DFT results

harmonic free energies on RPBE//rev-vdW-DF2 run on NH₃ on Si-terminated t-MoSi₂(112), 1.24 nm² cell (remark: not checked against measurements; rough, and ignores reactions) finished: equilibrium coverage (200 °C, under 10 Pa of NH3) = 0.0 per nm², equilibrium coverage (300 °C, under 10 Pa of NH3) = 0.0 per nm², equilibrium coverage (400 °C, under 10 Pa of NH3) = 0.0 per nm²
harmonic free energies on rev-vdW-DF2 run on O adatom overlayer on Co/Si-terminated CoSi₂(110), 1.21 nm² cell (remark: not checked against measurements; rough, and ignores reactions; a lower bound, as no denser layer was counted) finished: equilibrium coverage (200 °C, under 10 Pa of O2) = 19.8 per nm², equilibrium coverage (300 °C, under 10 Pa of O2) = 19.8 per nm², equilibrium coverage (400 °C, under 10 Pa of O2) = 19.8 per nm²